First-principles data

- La2PdCu [Amm2], (010) surface, 5.9 Å film: r2SCAN γ<sub>surf</sub> 1.02 J/m²
- Al2 Co1 Cu1 Ru2 [P4/mmm, #123], (110) face, d<sub>slab</sub> = 8.2 Å: HSE06 (remark: doubtful: it includes the strain energy of another functional's geometry) γ<sub>surf</sub> 2.10 J/m²
- Ag1 Ba1 Sb1 [I4<sub>1</sub>md, #109], (100) face, d<sub>slab</sub> = 4.7 Å: r2SCAN γ<sub>surf</sub> 0.64 J/m²
- B1 Ni2 Pd1 [Cmcm, #63], (001) face, d<sub>slab</sub> = 13.3 Å: r2SCAN γ<sub>surf</sub> 2.20 J/m²
- Ge2 Ru3 Ta1 [P4/mmm, #123], (110) face, d<sub>slab</sub> = 8.5 Å: HSE06 (remark: doubtful: it includes the strain energy of another functional's geometry) γ<sub>surf</sub> 1.63 J/m²
- orthorhombic cadmium stannate, (110) face, d<sub>slab</sub> = 9.7 Å: LDA γ<sub>surf</sub> 1.35 J/m²
- As4 Ba3 In2 [C2/m, #12], (110) face, d<sub>slab</sub> = 12.5 Å: r2SCAN+SOC (remark: doubtful: it includes the strain energy of another functional's geometry) γ<sub>surf</sub> 0.47 J/m²
- S4 Sn1 Ti1 [Imma, #74], (110) face, d<sub>slab</sub> = 10.0 Å: PET-OMat-S (machine-learned potential) γ<sub>surf</sub> 0.25 J/m²